{"compound": "tetragonal Ca3BN3(110) on top of monoclinic YTaO4(001)", "method": "r2SCAN+rVV10", "ideal work of separation (W_sep) [J/m^2]": 1.28, "smallest cross-interface atomic separation [Å]": 2.00, "interfacial dipole energy [eV]": -1.80}
{"compound": "cubic TiN(100) on top of cubic Li2AgSb(100)", "method": "r2SCAN+rVV10", "remark": "this method failed a lab check: work of separation", "ideal work of separation (W_sep) [J/m^2]": 0.992}
{"compound": "trigonal Hf2N2S(0001) on top of hexagonal InN(0001)A", "method": "r2SCAN+rVV10", "ideal work of separation (W_sep) [J/m^2]": 1.74, "smallest cross-interface atomic separation [Å]": 1.87}
{"compound": "tetragonal HfH2(101) on top of tetragonal ZnGeP2(100)", "method": "r2SCAN+rVV10", "remark": "this method failed a lab check: work of separation", "ideal work of separation (W_sep) [J/m^2]": 1.71}
{"compound": "F-43m ZnSe(110) on R-3m Sr2NBr(10-14)", "method": "r2SCAN+rVV10", "ideal work of separation (W_sep) [J/m^2]": 0.726, "smallest cross-interface atomic separation [Å]": 1.89, "interfacial dipole energy [eV]": 2.06}
{"compound": "Fm-3m Na2S(111) on P63/mmc SrIn2P2(0001), fit 3", "method": "r2SCAN+rVV10", "ideal work of separation (W_sep) [J/m^2]": 0.435, "smallest cross-interface atomic separation [Å]": 2.62, "interfacial dipole energy [eV]": -2.56}
{"compound": "tetragonal Y2BiO2(103) on top of fluorite-type PtIn2(111)", "method": "r2SCAN+rVV10", "ideal work of separation (W_sep) [J/m^2]": 1.05, "smallest cross-interface atomic separation [Å]": 2.22, "Φ(Y2BiO2) − Φ(PtIn2) [eV]": -0.641}
{"compound": "P21/m ZrSe3(001) on Fm-3m BaO(100)", "method": "r2SCAN+rVV10", "ideal work of separation (W_sep) [J/m^2]": 0.413, "smallest cross-interface atomic separation [Å]": 3.56, "interfacial dipole energy [eV]": 1.48}
{"compound": "Fm-3m Ir(100) on Fd-3m CoCr2O4(100)", "method": "r2SCAN+rVV10", "remark": "this method failed a lab check: work of separation", "ideal work of separation (W_sep) [J/m^2]": 2.49}
{"compound": "body-centered tetragonal In(110) on top of tetragonal Ta2Se(001)", "method": "r2SCAN+rVV10", "ideal work of separation (W_sep) [J/m^2]": 0.586, "smallest cross-interface atomic separation [Å]": 3.50, "Φ(In) − Φ(Ta2Se) [eV]": 0.324}
{"compound": "hexagonal Pt2Si3(0001) on top of cubic Lu2O3(110)", "method": "r2SCAN+rVV10", "remark": "this method failed a lab check: work of separation", "ideal work of separation (W_sep) [J/m^2]": 1.77}
{"compound": "bcc Mo(100) on top of hexagonal BaAg5(10-10)", "method": "r2SCAN+rVV10", "ideal work of separation (W_sep) [J/m^2]": 2.73, "smallest cross-interface atomic separation [Å]": 2.66, "Φ(Mo) − Φ(BaAg5) [eV]": -0.144}
{"compound": "Fd-3m HfMo2(111) on P6/mmm NbAu2(10-10)", "method": "r2SCAN+rVV10", "ideal work of separation (W_sep) [J/m^2]": 5.46, "smallest cross-interface atomic separation [Å]": 2.33, "Φ(HfMo2) − Φ(NbAu2) [eV]": 0.571}
{"compound": "R-3m RbTbSe2(10-11) on I-42d CuGaSe2(110)", "method": "r2SCAN+rVV10", "ideal work of separation (W_sep) [J/m^2]": 0.343, "smallest cross-interface atomic separation [Å]": 2.42, "interfacial dipole energy [eV]": -1.40}
{"compound": "double perovskite Ca3WO6(010) on top of cubic GaAs(110)", "method": "r2SCAN+rVV10", "ideal work of separation (W_sep) [J/m^2]": 1.25, "smallest cross-interface atomic separation [Å]": 1.88, "interfacial dipole energy [eV]": -1.43}
{"compound": "CsCl-type PrHg(100) on top of tetragonal WO3(001)", "method": "r2SCAN+rVV10", "remark": "this method failed a lab check: work of separation", "ideal work of separation (W_sep) [J/m^2]": 3.80}